Q: What does DFT (r2SCAN) give for the 102 O atoms in amorphous multicomponent oxide with In, Ga and Zn cations in a mole ratio of 1:4:1 (defect-free, melt-quenched sample 3) (remark: not checked against measurements; a learned potential made the glass)?
A: The σ of the initial-state O 1s CLS over atoms is 0.29 eV, the minimum initial-state ΔBE(O 1s) referenced to the average BE is -0.62 eV and the maximum initial-state O 1s CLS (site BE minus the atoms' mean BE) is 0.74 eV.

Q: What does DFT (r2SCAN) give for the 96 O atoms in amorphous gallium zinc oxide with an atomic Ga:Zn ratio of 2:1 (defect-free, melt-quenched sample 8) (remark: not checked against measurements; a learned potential made the glass)?
A: The σ of the initial-state O 1s CLS over atoms is 0.35 eV, the minimum initial-state ΔBE(O 1s) referenced to the average BE is -0.94 eV and the maximum initial-state O 1s CLS (site BE minus the atoms' mean BE) is 0.85 eV.

Q: What does DFT (r2SCAN) give for the 96 O atoms in amorphous multicomponent oxide with In, Ga and Zn cations in a mole ratio of 1:3:2 (defect-free, melt-quenched sample 8) (remark: not checked against measurements; a learned potential made the glass)?
A: The σ of the initial-state O 1s CLS over atoms is 0.35 eV, the minimum initial-state ΔBE(O 1s) referenced to the average BE is -0.99 eV and the maximum initial-state O 1s CLS (site BE minus the atoms' mean BE) is 1.01 eV.